Simulation summary

Formula & Symmetry & System & Functional & Computed band gap E$_{g}$ [eV] & measured \\
\hline
2H-niobium disulfide & - & -0.75% axial strain in the [1$\bar{1}$00] direction & MS1 & 0.00 & unstrained NbS2 (2H, P63/mmc): band gap = 0 eV (a metal, no gap) \\
hafnium trisulfide (HfS$_{3}$) & Cmcm, orthorhombic & biaxially strained by +2% in the (010) plane & rev-vdW-DF2 & 0.98 & unstrained HfS3 (ZrSe3 type, P21/m): optical gap = 2.8 eV (optical absorption) \\
In6AlSb7 & R3m & - & PBEsol+D3(BJ) & 0.00 & - \\
Cu1 La1 N3 & R$\bar{3}$m, rhombohedral & - & PBEsol & 0.00 & - \\